Computed values

At the RPBE//rev-vdW-DF2 level, CH3C(O)O(a) → CH2C(O)O(a) + H(a) on the Ru(0001) facet shows an E_TS − E_IS, with the adsorbed reactant as initial state of 1.20 eV.
At the optB88-vdW//rev-vdW-DF2 level, the reaction cyclo[C(CHCH2)CHCHCHCH]* → cyclo[C(CHCH)CHCHCHCH]* + H* on Rh(211) (remark: the same calculation in rev-vdW-DF2 missed its lab check) shows an E_TS − E_IS, with the adsorbed reactant as initial state of 0.85 eV.
At the RPBE//rev-vdW-DF2 level, CH2CHC(O)CHCHCCH(a) → CHCHC(O)CHCHCCH(a) + H(a) on the Mo(110) facet shows an E_TS − E_IS, with the adsorbed reactant as initial state of 0.57 eV and a TS energy vs. gas-phase reactant of -4.32 eV.
According to rev-vdW-DF2, the reaction SiF3I* → SiF3* + I* on Si-terminated NbSi2(10-12) (remark: this method missed its lab check) has an E_TS − E_IS, with the adsorbed reactant as initial state of 0.13 eV and a TS energy vs. gas-phase reactant of -0.22 eV.
At the r²SCAN+rVV10//rev-vdW-DF2 level, H transfer from adsorbed cyclo[CH2CH2CH2CHCH] to the Si-terminated tetragonal MoSi2(112) surface to form adsorbed cyclo[CH2CH2CHCHCH] (remark: the same calculation in rev-vdW-DF2 missed its lab check) shows an E_TS − E_IS, with the adsorbed reactant as initial state of 0.97 eV and a TS energy vs. gas-phase reactant of -0.58 eV.
According to optB88-vdW//rev-vdW-DF2, the decomposition of adsorbed Mo((CH3)3CN)(NH3) to adsorbed Mo(NH3) and (CH3)3CN on the (001) surface of β-Mo2N terminated by molybdenum and nitrogen (remark: the same calculation in rev-vdW-DF2 missed its lab check; the program warned about an electronic state; the barrier may be too low, as DFT didn't follow the whole path) has an E_TS − E_IS, with the adsorbed reactant as initial state of 0.93 eV.
At the rev-vdW-DF2 level, decomposition of adsorbed Ni(CH2CHCH2)(CH2CHCH) to adsorbed Ni(CH2CHCH2) and adsorbed CH2CHCH on Al/Ni-terminated NiAl(110) (remark: this method missed its lab check; the saddle has no imaginary mode on a rigid slab) shows an E_TS − E_IS, with the adsorbed reactant as initial state of 0.64 eV.
At the rev-vdW-DF2 level, the reaction CH3C(O)2CHC(CH3)O* → CH3C(CH)O* + CH3C(O)O* on Ir(111) (remark: this method missed its lab check) shows an E_TS − E_IS, with the adsorbed reactant as initial state of 0.16 eV.
According to optB88-vdW//rev-vdW-DF2, the decomposition of adsorbed AlH(N(CH3)2) to adsorbed Al(N(CH3)2) and an adsorbed hydrogen atom on the Al/Ir-terminated (110) surface of IrAl (remark: the same calculation in rev-vdW-DF2 missed its lab check; a bond is so stretched that an adsorbate may be little more than its pieces) has an E_TS − E_IS, with the adsorbed reactant as initial state of 0.17 eV.
According to optB88-vdW//rev-vdW-DF2, dissociation of adsorbed Al(Me-amd)Cl2 into adsorbed AlCl2 and adsorbed Me-amd on the Al/Rh-terminated (110) surface of RhAl (Me-amd: N,N'-dimethylacetamidinate) (remark: the same calculation in rev-vdW-DF2 missed its lab check; the top lies below the separated reactants or products) has an E_TS − E_IS, with the adsorbed reactant as initial state of 0.14 eV and a TS energy vs. gas-phase reactant of -1.72 eV.